{"formula": "InGaAl6P4As4", "sg": "Imm2", "xc": "HSE", "formation energy referenced to the Amm2 phases of InAl3P2As2 and GaAl3P2As2 [meV per atom]": 2.257}